Calculated properties

formula	space group	theory	result
CsNaTe	P4/nmm	r2SCAN+rVV10	cesium 5p occupation number per atom 6.0; Cs 5p-band center vs. VBM (occupied states) -8.48 eV; tellurium 5s occupation number per atom 1.8; Te 5s-band center vs. VBM (occupied states) -9.19 eV; tellurium 5p occupation number per atom 5.3; Te 5p-band center vs. VBM (occupied states) -0.65 eV
LiCaVF6	P312	r2SCAN+U	vanadium 3d occupation number per atom 2.9; V 3d-band center vs. VBM (occupied states) -2.38 eV; fluorine 2p occupation number per atom 5.7; F 2p-band center vs. VBM (occupied states) -4.70 eV